{"formula": "α-cristobalite SiO2(101) surface with 4.9 single silanol groups per nm²", "case": "C atom (in C7H10HfN; bonded to 2 H, N and Hf) of the adsorbed product of the step O-Hf(C5H5)(NMe2)2* → O-Hf(C5H5)(NMeCH2)* + HNMe2 (earlier: HfCp(NMe2)3 binds at O-H and loses NMe2 as HNMe2), θ = 0.61 nm⁻²", "xc": "PBEsol ΔSCF on r²SCAN+rVV10 geometries", "remark": "not checked against measurements; the product may have lower forms", "C 1s core-level shift relative to C bonded to 3 H and one N in gas-phase CpHf(NMe2)3 [eV]": -1.83}